When Mo(NH3)I2/β-Mo2N(001) (mixed Mo/N termination) is calculated with rev-vdW-DF2 (remark: some starts fell apart, so it may be short-lived), the shortest bond from adsorbate Mo to surface N is 2.11 Å, the shortest bond from adsorbate Mo to surface Mo is 2.25 Å, the shortest bond from adsorbate I to surface Mo is 2.88 Å, the Mo-I bond length within the adsorbate is 2.88 Å, the Mo-N bond length within the adsorbate is 2.29 Å and the N-H bond length within the adsorbate is 1.03 Å.